First-principles data

Task: estimate the r²SCAN+rVV10 result for amorphous zinc indium tin oxide (In/(Zn+In+Sn) = 0.26, Sn/(Zn+In+Sn) = 0.11) (remark: a learned potential made the glass).
Answer: density 6.203 g/cm³, Young's modulus 104 GPa, mean coordination of the cations 4.80, mean bond length 2.053 Å and formation energy -1.64 eV/atom

Q: What does r²SCAN+rVV10 give for amorphous hafnium aluminum oxynitride (Hf₀.₈Al₀.₂O₀.₇₉₇N₀.₇₃₅) (remark: a learned potential made the glass)?
A: The density is 9.010 g/cm³, the Young's modulus is 160 GPa, the mean coordination of the cations is 5.58, the mean bond length is 2.096 Å and the formation energy is -2.63 eV/atom.

Task: estimate the a learned potential result for amorphous Si58Y42 oxide.
Answer: density 3.529 g/cm³, number density 72.10 atoms/nm³ and mean coordination of the cations 5.062

Task: estimate the a learned potential result for amorphous Si40Al36Ta24 oxynitride with 37% N.
Answer: density 4.360 g/cm³, number density 77.49 atoms/nm³ and mean coordination of the cations 4.373

Task: estimate the r²SCAN+rVV10 result for amorphous aluminum hafnium oxynitride (Al₀.₅₃Hf₀.₄₇O₀.₈₃₂N₀.₆₀₂) (remark: a learned potential made the glass).
Answer: density 6.899 g/cm³, Young's modulus 172 GPa, mean coordination of the cations 5.06, mean bond length 2.005 Å and formation energy -2.59 eV/atom

Task: estimate the r²SCAN+rVV10 result for amorphous As36Ge28S36 (remark: a learned potential made the glass).
Answer: density 3.867 g/cm³, Young's modulus 29.0 GPa, mean coordination 2.90, mean bond length 2.370 Å and formation energy -0.0873 eV/atom

Task: estimate the r²SCAN+rVV10 result for amorphous Si78Al22 oxynitride with 76% N (remark: a learned potential made the glass).
Answer: density 2.994 g/cm³, Young's modulus 222 GPa, mean coordination of the cations 4.06, mean bond length 1.755 Å and formation energy -1.54 eV/atom

Task: estimate the r²SCAN+rVV10 result for a-LaAlOx (La:Al = 55:45) (remark: a learned potential made the glass).
Answer: density 5.094 g/cm³, Young's modulus 89.9 GPa, mean coordination of the cations 5.58, mean bond length 2.252 Å and formation energy -3.51 eV/atom

Task: estimate the r²SCAN+rVV10 result for a-Si₀.₈₉La₀.₁₁Ox (remark: a learned potential made the glass).
Answer: density 2.752 g/cm³, Young's modulus 67.8 GPa, mean coordination of the cations 4.20, mean bond length 1.749 Å and formation energy -3.05 eV/atom

Task: estimate the r²SCAN+rVV10 result for amorphous aluminum silicon oxynitride (Al₀.₅₂Si₀.₄₈O₀.₇₄₇N₀.₆₆₂) (remark: a learned potential made the glass).
Answer: density 2.948 g/cm³, Young's modulus 164 GPa, mean coordination of the cations 4.18, mean bond length 1.777 Å and formation energy -2.12 eV/atom

Q: What does r2SCAN meta-GGA give for amorphous Fe55Co25Hf20 (remark: a learned potential made the glass)?
A: The density is 9.997 g/cm³, the mean coordination is 12.5, the mean bond length is 2.681 Å and the formation energy is -0.0136 eV/atom.

Q: What does r²SCAN+rVV10 give for a-Y₀.₄₇Al₀.₃₁Hf₀.₂₂O₁.₆₁ (remark: a learned potential made the glass)?
A: The density is 5.682 g/cm³, the Young's modulus is 126 GPa, the mean coordination of the cations is 5.78, the mean bond length is 2.137 Å and the formation energy is -3.65 eV/atom.

Task: estimate the r²SCAN+rVV10 result for a-Ta₀.₆La₀.₂₇Ti₀.₁₃O₂.₁₇ (remark: a learned potential made the glass).
Answer: density 7.120 g/cm³, Young's modulus 102 GPa, mean coordination of the cations 6.30, mean bond length 2.162 Å and formation energy -3.29 eV/atom

Task: estimate the r²SCAN+rVV10 result for a-Zr₀.₄Si₀.₃Y₀.₃O₁.₈₅ (remark: a learned potential made the glass).
Answer: density 4.521 g/cm³, Young's modulus 102 GPa, mean coordination of the cations 5.72, mean bond length 2.089 Å and formation energy -3.51 eV/atom

Task: estimate the r²SCAN+rVV10 result for a-In₀.₅₅Ge₀.₂₁Sn₀.₁₄W₀.₁O₁.₈₂ (remark: a learned potential made the glass).
Answer: density 6.230 g/cm³, Young's modulus 91.5 GPa, mean coordination of the cations 5.35, mean bond length 2.047 Å and formation energy -1.84 eV/atom

Q: What does r²SCAN+rVV10 give for a-Ge₀.₄₅Se₀.₃Te₀.₁₈In₀.₀₇ (remark: a learned potential made the glass)?
A: The density is 5.258 g/cm³, the Young's modulus is 31.6 GPa, the mean coordination is 3.20, the mean bond length is 2.609 Å and the formation energy is -0.0979 eV/atom.

Task: estimate the r²SCAN+rVV10 result for a-Al₀.₄₆La₀.₃₆Hf₀.₁₈O₁.₅₉ (remark: a learned potential made the glass).
Answer: density 5.622 g/cm³, Young's modulus 108 GPa, mean coordination of the cations 5.62, mean bond length 2.169 Å and formation energy -3.54 eV/atom

Task: estimate the r2SCAN meta-GGA result for amorphous Co₀.₆₇Si₀.₂B₀.₁₃ alloy (remark: a learned potential made the glass).
Answer: density 7.569 g/cm³, mean coordination 12.0, mean bond length 2.434 Å and formation energy -0.103 eV/atom

Q: What does a learned potential give for a-Al₀.₆₆La₀.₂₃Si₀.₁₁O₁.₅₅?
A: The density is 3.819 g/cm³, the number density is 75.61 atoms/nm³ and the mean coordination of the cations is 4.928.

Task: estimate the r²SCAN+rVV10 result for amorphous Hf91Ta9 oxide (remark: a learned potential made the glass).
Answer: density 9.337 g/cm³, Young's modulus 149 GPa, mean coordination of the cations 6.46, mean bond length 2.098 Å and formation energy -3.66 eV/atom

Task: estimate the r²SCAN+rVV10 result for a-Al0.53Ti0.36Si0.11O1.735 (remark: a learned potential made the glass).
Answer: density 3.357 g/cm³, Young's modulus 135 GPa, mean coordination of the cations 4.90, mean bond length 1.847 Å and formation energy -3.21 eV/atom

Task: estimate the r²SCAN+rVV10 result for a-Ge₀.₄₇Se₀.₃Te₀.₂₃ (remark: a learned potential made the glass).
Answer: density 5.108 g/cm³, Young's modulus 29.9 GPa, mean coordination 2.93, mean bond length 2.593 Å and formation energy -0.0527 eV/atom

Q: What does r²SCAN+rVV10 give for amorphous Ge31Te69 (remark: a learned potential made the glass)?
A: The density is 5.396 g/cm³, the Young's modulus is 20.8 GPa, the mean coordination is 2.67, the mean bond length is 2.676 Å and the formation energy is 0.0605 eV/atom.

Task: estimate the r2SCAN meta-GGA result for amorphous Fe₀.₄₈Co₀.₃P₀.₁₆B₀.₀₆ alloy (remark: a learned potential made the glass).
Answer: density 7.448 g/cm³, mean coordination 12.1, mean bond length 2.505 Å and formation energy -0.0887 eV/atom